First-principles data

r²SCAN+rVV10 run on InAs(110) clean surface, reaction Ga (adatom) + In (top layer) → Ga (top layer) + In (adatom) (incorporation of an adatom), periodic surface cell, 1.57 nm² finished: average Ga adatom–substrate bond length = 2.81 Å, average Ga–substrate bond length for Ga incorporated in the top layer = 2.42 Å
r²SCAN+rVV10 run on Si(001)-(2×1):H, neutral Ga atom on Si's site, slab area 2.36 nm² per cell (remark: a state is metallic, and so sensitive to the k-mesh) finished: mean length of the Ga atom's bonds to the host (in the second atomic layer) = 2.41 Å, mean length of the Ga atom's bonds to the host (in the fourth atomic layer (between the dimer rows)) = 2.40 Å, mean length of the Ga atom's bonds to the host (in the ninth atomic layer) = 2.38 Å